1. MgO (Fm-3m), Li on Mg's site next to N on O's site, charge +3, spin 1/2, about Cs symmetry, nucleus: Mg with 6 O at 1.97 to 2.15 Å and 1 N at 2.46 Å, 2.46 Å from the atom with the most spin: PBEsol on HSE06 geometries (remark: the isotropic part lacks core polarization) isotropic hyperfine constant a(²⁵Mg) -2.21 MHz, anisotropic ²⁵Mg hyperfine coupling constant b (A∥ = a + 2b) -0.41 MHz
2. one Co atom replacing an N atom in the topmost plane of the TiN(100) surface, off-site relaxation of Co: rev-vdW-DF2 (remark: this method missed its lab check on pure metals; a lower state may have been missed) substitution energy (Co taken from ferromagnetic solid Co, N returned to gaseous NH3 minus 3/2 H2) 3.31 eV
3. P21/c monoclinic Hf0.5Zr0.5O2 with cation-site Y (6.25%) and anion-site Cl (3.12%), cell and ions relaxed to zero stress, single Hf15Zr15Y2O62Cl2 SQS cell: r2SCAN+rVV10 (remark: not checked against measurements) shortest pseudocubic lattice parameter 5.137 Å, median of the three pseudocubic lattice parameters 5.259 Å, max(apc, bpc, cpc) 5.277 Å
4. Hf0.25Zr0.75O2 (Pca2₁) doped with Ti at 3.12% of the cation sublattice, zero stress, single Zr24Hf7TiO64 SQS, homogeneous polarization switching via the tetragonal phase: GGA-PBEsol (remark: not checked against measurements) ΔEsw (switching barrier) 45.2 meV per formula unit, energy of the polarization-reversed state with respect to the starting state, for a fixed dopant arrangement 0.3 meV per formula unit, Ps along c (ΔP/2) 54.2 μC cm⁻²
5. 1T-HfS2 (P-3m1), interstitial Fe, with the pure elements as reservoirs: r2SCAN+rVV10 with HSE06 band edges (remark: a lower state may be missing; not checked against measurements) ΔHf (EF = E_VBM + Eg/2) -0.29 eV, defect charge state q (EF at midgap) 2 e
6. ferroelectric orthorhombic HfO2, H_i–Zr_Hf center, charge +1, C1 symmetry, local vibrational mode: the highest of 3, mainly a stretch of O-H: r²SCAN ν_anh(0→1) of the uncoupled mode 3380 cm^-1, anharmonic wavenumber of the first overtone 6563 cm^-1, anharmonic fundamental frequency with H replaced by D 2496 cm^-1, anharmonic isotopic frequency ratio ν_H/νD 1.354, percentage change in wavenumber from harmonic to anharmonic -5.2 %
7. cleavage of the Si–O bond in Si(OSiH3)(CH3)2-OSiH3, a molecular model of low-k organosilicate glass, by the H2F3⁻ ion in water, 3 extra explicit H2O, [etchant] = 1 M, associative pathway: LC-ωPBE-D3(BJ)/SMD//B3LYP-D4 (remark: this method missed its lab check; the change with temperature is unreliable; a lower path may exist) log10 k (Eyring, per bond, k in s⁻¹, 80 °C, 1 M etchant) -0.1
8. amorphous 3:1:1 indium-gallium-zinc oxide, O atom (bonded to 3 In, 1 Ga and 1 Zn at 2.09 to 2.29 Å), sample 7, generated by quenching, no defect introduced: r2SCAN with semicore states (remark: such values missed their lab check; a learned potential made the glass) ¹⁷O C_Q 1.40 MHz
9. otherwise H-covered Ge(001)-2×1, reaction CH3* + H* → CH4(g) (recombinative desorption) at neighbouring atoms of two dimers in one row (Ge-CH3 and Ge-H), 2.56 nm² cell: r2SCAN+rVV10 zero-point correction to the activation barrier -0.11 eV, zero-point energy correction to the reaction energy to the separated products 0.01 eV
10. Si(100)-(2×1), with one F on each dimer atom, surface Si atom (bonded to F and 2 Si, and to O of the adsorbate; 1.4 Å below the adsorbate-free surface's top heavy atom; one of 3 alike) beside reacted RuO4 (split into O2Ru (on Si) and 2 × O (on Si)), coverage 0.85 per nm²: r2SCAN on r2SCAN+rVV10 geometries (remark: other products may be lower) ground-state QTAIM charge of Si 1.59 e, final-state Bader charge of Si, including the core-hole charge 0.93 e, initial-state Si 2p3/2 CLS range over like atoms (max − min) 0.11 eV
11. a single V adatom on Ru(10-10): RPBE (remark: the same calculation in r2SCAN+rVV10 missed its lab check on metal adatoms; the program warned about an electronic state; the slab's magnetism may be an artefact) E_ads (vs. isolated atom, negative = bound) -4.926 eV
12. amorphous In-Ga oxide (In:Ga = 1:5), O atom (bonded to 1 In and 2 Ga; 3.93 Å from the defect) at interstitial H (charge +1; as a hydroxyl; nearest metals Ga at 2.2 Å, Ga at 2.5 Å, In at 2.6 Å, Ga at 2.8 Å and Ga at 3.0 Å): r²SCAN (remark: such values missed their lab check; a learned potential made the glass) ¹⁷O C_Q 5.35 MHz, quadrupole asymmetry parameter η 0.35
13. zinc-blende InP (No. 216), Ta_In, minimum-energy configuration at every charge state: HSE06 ΔEf (q = 0) at a hydrostatic volume change ΔV/V0 = -1.5% -28 meV, ΔEf (q = 0) at a hydrostatic volume change ΔV/V0 = +1.5% 28 meV, formation energy relative to the unstrained crystal at -2% biaxial strain in the (001) plane, most stable orientation, defect charge 0 -43 meV, formation energy relative to the unstrained crystal at +2% biaxial strain in the (001) plane, most stable orientation, defect charge 0 30 meV, change in defect formation energy at -1% strain under uniaxial stress along [110] for charge state 0, most favorable orientation -10 meV, change in defect formation energy at +1% strain under uniaxial stress along [110] for charge state 0, most favorable orientation 8 meV
14. V_O+NH near the interface of amorphous La2O3 on amorphous SiO2, distance from interface 1 into the amorphous La2O3: 0.5 Å: HSE06 (remark: one site in one model; the passivant doesn't stay bonded at the defect; its depth differs with its charge) net spin magnetic moment in charge state +4 0.00 Bohr magnetons
15. gas-phase ligand-exchange reaction SiHCl2CH2CH3 + Zn(C2H5)2 → SiHCl(CH2CH3)2 + Zn(C2H5)Cl: PW6B95-D3(BJ)//ωB97X-D3(BJ) (remark: not checked against measurements) enthalpy of reaction at 298 K -75.0 kJ/mol
16. gas-phase ligand exchange MoCp2Cl2 + BH3 → MoHCp2Cl + BH2Cl: ωB97X-D3(BJ) Mo–Cl interatomic distance for the bond that reacts in the first reactant 2.44 Å, Mayer bond order of the reacting Mo-Cl bond in the first reactant 0.91, Hirshfeld charge q_Mo in reactant 1 0.50 e, d(B–H) of the reacting bond in the second reactant 1.20 Å, Mayer's bond order for the reacting boron-hydrogen bond in the second-listed reactant 0.98, Hirshfeld partial charge on the B atom of the second reactant 0.18 e